DFT results

Formula & Space group & Method & Result \\
\hline
RbK(OH)2 & I4/m & HSE06 & computed E_gap 5.8 eV \\
trigonal Fe₂Ni₇ & P3̄1m & r2SCAN & real permittivity ε′ at 633 nm -11; Im(ε) at 633 nm 24 \\
cubic SrPaF₆ & Fm3̄m & r2SCAN & minimum Pa–F interatomic distance 2.20 Å; minimum Sr–F interatomic distance 2.42 Å \\
kyawthuite (BiSbO₄) & C2/c & HSE06 & computed smallest direct band-gap energy Eg,dir 4.42 eV; computed energy gap including spin-orbit interaction 4.10 eV; computed direct band gap with SOC 4.20 eV \\
tetragonal AuGaSe₂ & P4₂/m & r2SCAN+SOC & valence-band spin splitting 0.00 meV; α (VB spin splitting) 0.00 eV Å; conduction-band spin splitting 0.00 meV; linear spin-splitting coefficient of the conduction band 0.00 eV Å \\
monoclinic Tl₂Ta₂(HP₅O₁₆)(PO₄)₂ & P2₁/m & r2SCAN & H 1s electron count per atom (filled states) 0.3; barycentre of the filled part of the H 1s band referenced to the valence band edge Ev -8.83 eV; P 3p electron count per atom (filled states) 1.1; barycentre of the filled part of the P 3p band referenced to the valence band edge Ev -6.04 eV; O 2p electron count per atom (filled states) 4.9; barycentre of the filled part of the O 2p band referenced to the valence band edge Ev -3.63 eV \\
orthorhombic Pd₅CuAu₆ & Cmmm & r2SCAN & average Bader charge of Pd 0.09 e; average Bader charge of Cu 0.45 e; average Bader charge of Au -0.15 e \\
monoclinic Rb₂Cd₃Cl₈ & C2/m & r2SCAN+rVV10 shifted to the HSE06 gap & long-wavelength refractive index 1.69; clamped-ion dielectric permittivity ε(∞) 2.84; refractive index at a wavelength of 589 nm 1.71; birefringence in the long-wavelength limit 0.009; birefringence at 589 nm 0.010; Abbe number 40 \\